Computed values

DFT-r2SCAN gives ScTiSnN (space group P6₃mc) a V/N of 15.5 A^3/atom.